CdAl2SiP4 [Cmc2_1, no. 36] by DFT (r2SCAN) → density 3.16 g/cm³, energy above competing phases 39 meV/atom, cohesive energy 3.79 eV/atom
Th2CoGe2 [C2/m, no. 12] by DFT (r2SCAN) → density 9.88 g/cm³, energy above competing phases 43 meV/atom, cohesive energy 5.56 eV/atom, states at Fermi level 0.45 per eV per atom
SrBe4O5 [Cmm2, no. 35] by DFT (r2SCAN) → density 3.20 g/cm³, energy above competing phases 74 meV/atom, cohesive energy 6.03 eV/atom
CoRh2Zn [Fm-3m, no. 225] by DFT (r2SCAN) → density 10.39 g/cm³
ScCr6Te8 [P-3m1, no. 164] by r²SCAN+rVV10 → density 6.20 g/cm³, energy above competing phases 26 meV/atom, cohesive energy 3.68 eV/atom, states at Fermi level 0.21 per eV per atom
LiCdAlF6 [P-6c2, no. 188] by r²SCAN+rVV10 → density 4.30 g/cm³, energy above competing phases 13 meV/atom, cohesive energy 4.63 eV/atom
ordered Na0.8Li0.2F [I4/m, no. 87] by r²SCAN+rVV10 → density 2.88 g/cm³, energy above competing phases 30 meV/atom, cohesive energy 4.05 eV/atom
LiCu3Co6O12 [P-31m, no. 162] by DFT (r2SCAN) → density 5.78 g/cm³, cohesive energy 4.65 eV/atom, states at Fermi level 0.408 per eV per atom
Cu2AuSbSe4 [I-42m, no. 121] by r²SCAN+rVV10 → density 6.69 g/cm³, energy above competing phases 76 meV/atom, cohesive energy 3.31 eV/atom, states at Fermi level 0.17 per eV per atom
ordered TaGe1.5Si0.5 [P3_112, no. 151] by DFT (r2SCAN) → density 10.77 g/cm³, energy above competing phases 97 meV/atom, cohesive energy 5.61 eV/atom, states at Fermi level 0.42 per eV per atom
W3Co2C [P4132] by DFT (r2SCAN) → density 15.10 g/cm³, energy above competing phases 147 meV/atom, cohesive energy 6.74 eV/atom, states at Fermi level 0.83 per eV per atom
Sb(BF4)F4 [Cmcm] by rev-vdW-DF2 → density 3.33 g/cm³, energy above competing phases 33 meV/atom
κ-Hf9Os4B by DFT (r2SCAN) → density 15.32 g/cm³, energy above competing phases 115 meV/atom, cohesive energy 7.29 eV/atom, states at Fermi level 0.51 per eV per atom
Ni3Te4 [P-3m1] by DFT (r2SCAN) → density 7.87 g/cm³, energy above competing phases 45 meV/atom, cohesive energy 3.47 eV/atom, states at Fermi level 0.55 per eV per atom
Sc19Ti13N32 [R32, no. 155] by DFT (r2SCAN) → density 4.77 g/cm³, energy above competing phases 3 meV/atom, cohesive energy 6.62 eV/atom, states at Fermi level 0.25 per eV per atom
Rb4Ir4Pt4Ge3SiAs4 [C2, no. 5] by DFT (r2SCAN) → density 8.75 g/cm³, energy above competing phases 68 meV/atom, cohesive energy 4.59 eV/atom, states at Fermi level 0.27 per eV per atom